Crystal	Symmetry	System	Functional	Remark	Result
In<sub>3</sub>AuSr<sub>2</sub>	#8	-	PET-OMat-S (machine-learned potential)	-	energy of formation -0.56 eV/atom
PdMo<sub>2</sub>Hf<sub>3</sub>	#65	(010)-oriented surface, d<sub>slab</sub> = 6.9 Å	HSE	doubtful: it includes the strain energy of another functional's geometry	surface energy 2.73 J/m2
Rb2Ni3S4	Fmmm	neutral S vacancy, 36-atom cell, from the pure elements	r2SCAN+rVV10	-	defect formation energy 2.71 eV
MoMn2Al	Fm-3m	-	PBEsol+DMFT	-	largest lasting moment of a d shell in the paramagnet 1.324 μB; largest instantaneous moment of a d shell 2.428 μB